Simulation summary

| crystal | system | theory | remark | bond length C-H [Å] | bond length C-C (to the adsorbate) [Å] |
|---|---|---|---|---|---|
| α-cristobalite SiO₂ (101) with a trimethylsiloxy grafting density of 2.4 nm⁻² and a surface OH density of 2.4 nm⁻² | surface C atom (bonded to 3 H, and to C of the adsorbate; 1.3 Å below the adsorbate-free surface's top heavy atom) beside reacted C2H2 (turned into C3H5 (with CH3 from the slab, on Si)), adsorbate coverage of 0.61 per nm² | r²SCAN+rVV10 | one of several forms of this termination; other products may be lower | 1.09 | 1.49 |